According to binary-encounter-Bethe (BEB) theory on G0W0 levels//ωB97X-D3(BJ), gaseous SbH2 (name: antimony dihydride) (remark: not checked against measurements) has a total electron-impact ionization cross section at 70 eV of 5.89 Å², a total electron-impact ionization cross section at 100 eV of 5.28 Å², a total electron-impact ionization cross section at 200 eV of 3.72 Å², a total electron-impact ionization cross section at 500 eV of 2.00 Å² and a total electron-impact ionization cross section at 1000 eV of 1.17 Å².
According to r2SCAN ΔSCF, a defect pair of Be on the Ga site and F on the O site in monoclinic Ga2O3 (charge 0, on the Ga site with 4 O at 1.84 to 1.87 Å and the O site with 3 Ga at 1.84 to 1.94 Å, atom: Be with 3 O at 1.57 to 1.61 Å, part of the defect) (remark: such values missed their lab check, which had only other elements; functionals differ on Be's initial-state shifts) has an initial-state part of the Be 1s shift (relative to Be on Ga's site at charge -1) of 0.47 eV and a final-state (screening) part of the Be 1s shift (relative to Be on Ga's site at charge -1) of 0.22 eV.
According to r2SCAN + T-matrix, a Sb substitutional in diamond cubic Si (in the q = +1 charge state) (remark: not checked against measurements) has a lowest resonant phonon-scattering frequency (sharp or broad, from the scattering phase shifts) of 2.8 THz.
At the rev-vdW-DF2 level, an ordered monolayer of the carboxylic acid C7H6O2 (R-COOH → RCOO* + ½ H2, R = phenyl) on bare Ta(110) (5.21 molecules per nm², 2 per cell) (remark: a carboxylate has bent over, and binds through its carbon too) shows a mean number of bonds to the surface of 7 per molecule, a mean bond length from the molecule's O to the surface's Ta of 2.17 Å and a mean bond length from the molecule's C to the surface's Ta of 2.59 Å.
According to DD-r2SCAN, a defect pair of Y on the Hf site and interstitial H in baddeleyite-type HfO2 (overall spin moment 1 μB when the defect charge is +1, 0 μB when it is 0) has a mass-weighted displacement ΔQ between the charge states (+1/0) of 3.55 amu^½ Å and a largest displacement of an atom between the charge states (+1/0) of 0.18 Å.
At the HISS level, Pt on Zr's site in monoclinic ZrO2 [P21/c] (net spin 0 μB at charge 0 and 1 μB at charge -1) (remark: one charge is never the lowest (negative U)) shows a mass-weighted displacement ΔQ between the charge states (0/-1) of 2.30 amu^½ Å and a largest displacement of an atom between the charge states (0/-1) of 0.30 Å.
According to optB88-vdW//rev-vdW-DF2, the reaction Cu(acac)2* → Cu(acac)* + acac* on Al/Cu-terminated η2-CuAl(001) (axes b < c < a) (acac: acetylacetonate) (remark: the same calculation in rev-vdW-DF2 missed its lab check; it probably has a faster way to split) has an activation barrier from the adsorbed reactant of 0.28 eV and an energy of the transition state relative to the gas-phase reactant of -4.42 eV.
According to r2SCAN on HSE06 geometries, a defect pair of a Si-on-Hf antisite defect and a Si-on-Hf antisite defect in hafnon (HfSiO4) (charge -1, spin 1/2, about C1 symmetry, nucleus: O with 2 Si at 1.66 to 1.67 Å and 1 Hf at 2.31 Å, 1.67 Å from the atom with the most spin) (remark: this charge is never the stable one) has a quadrupole coupling eQVzz/h of ¹⁷O of -4.66 MHz and a net spin on the atom (in its Voronoi cell) of 0.036 electrons.